At the RPBE//rev-vdW-DF2 level, beta-PtI₂ (remark: not checked against measurements) shows a harmonic ΔG of formation from Pt(s) + I2(g) at 200 °C and 1 bar I2 of 0.124 eV/atom, a harmonic ΔG of formation from Pt(s) + I2(g) at 300 °C and 1 bar I2 of 0.177 eV/atom and a harmonic ΔG of formation from Pt(s) + I2(g) at 400 °C and 1 bar I2 of 0.229 eV/atom. According to LAK on r2SCAN geometries, an In atom (bonded to 5 O; 3.25 Å from the defect) at interstitial H (charge -1; as a hydroxyl; nearest metals Ga at 2.3 Å, In at 2.7 Å, Ga at 2.9 Å, In at 2.9 Å and Ga at 2.9 Å) in non-crystalline In–Ga–Zn oxide with [In]:[Ga]:[Zn] = 2:2:1 (remark: such values missed their lab check, which had only other elements; a learned potential made the glass; metals trap two of the electrons, and in HSE06 such forms are almost never as stable as charge +1; the sign means little, as η is near 1) has a ¹¹⁵In C_Q of 143 MHz.